DFT results

Cu (No. 225), molybdenum atoms randomly occupying copper lattice sites, concentration of 2.9 per 100 lattice sites, magnetic moments initialized parallel | GGA-PBEsol (remark: relaxed without spin) | typical spacing from one molybdenum atom to the closest other molybdenum atom 3.96 Å | typical separation of Mo from its nearest Cu neighbour 2.55 Å | typical spacing from one copper atom to the closest other copper atom 2.50 Å